Computed values

- corundum (aluminum(III) oxide), Ga substitutional on Al neighboring a missing O atom, charge +1, spin 1/2, about C1 symmetry, nucleus: O with 3 Al at 1.83 to 1.98 Å and 1 Ga at 2.05 Å, 2.05 Å from the atom with the most spin: DD-PBE0 on HSE06 geometries (remark: this charge is never the stable one) isotropic ¹⁷O HFCC -36.9 MHz, anisotropic ¹⁷O hyperfine coupling constant b (A∥ = a + 2b) -8.06 MHz, ¹⁷O CQ 2.91 MHz, Voronoi atomic spin population ρ 0.048 electrons
- m-zirconium(IV) oxide, Ga substitutional on Zr neighboring a Nb substitutional on Zr, charge +1, spin 1/2, about C1 symmetry, nucleus: O with 3 Zr at 2.04 to 2.20 Å, 2.73 Å from the atom with the most spin: r2SCAN on HSE06 geometries (remark: a lower, rearranged state exists; in a test radical the isotropic part was over 25% off the all-electron value) isotropic ¹⁷O HFCC -13.4 MHz, anisotropic ¹⁷O hyperfine coupling constant b (A∥ = a + 2b) -11.4 MHz
- baddeleyite-type hafnium(IV) oxide, F substitutional on O neighboring an In substitutional on Hf, charge -1, spin 1/2, on the O site with 3 Hf at a mean 2.08 Å, about C1 symmetry, nucleus: O with 3 Hf at 2.07 to 2.19 Å and 1 In at 2.41 Å, 2.41 Å from the atom with the most spin: PBEsol on HSE06 geometries (remark: this charge is never the stable one) isotropic ¹⁷O HFCC -64.2 MHz, anisotropic ¹⁷O hyperfine coupling constant b (A∥ = a + 2b) -3.11 MHz, ¹⁷O CQ -1.19 MHz, Voronoi atomic spin population ρ 0.049 electrons